- freestanding Hf0.5Zr0.5O2 membrane with (211) faces and 5 cation layers, derived from the antipolar orthorhombic Pbca polymorph, (hkl) in the 10.0 × 5.2 × 5.1 Å cell setting, Hf/Zr ordered in alternate planes, in-plane εxx = εyy = -3%, no adsorbates: r²SCAN+rVV10 (remark: not checked against measurements) mean d(M–O_2c) on the lower-E_vac face 2.00 Å, mean Bader partial charge of O with cation coordination number 2 at the lower-vacuum-level termination -1.26 e, mean d(M–O_3c) on the lower-E_vac face 2.14 Å, mean Bader partial charge of O with cation coordination number 3 at the lower-vacuum-level termination -1.33 e, mean d(M–O_4c) on the lower-E_vac face 2.17 Å, mean Bader partial charge of O with cation coordination number 4 at the lower-vacuum-level termination -1.35 e